DFT results

* atomic H adsorbed on IrSi(011) (indexed with b < a < c, Si termination) pre-dosed to 5.1 OH per nm², in-plane cell area 1.57 nm²: RPBE//rev-vdW-DF2 (remark: the same calculation in rev-vdW-DF2 missed its lab check on clean surfaces) E_form (ref. H₂(g)) -0.42 eV, E_ads − E_ads(clean surface), positive if weaker -0.19 eV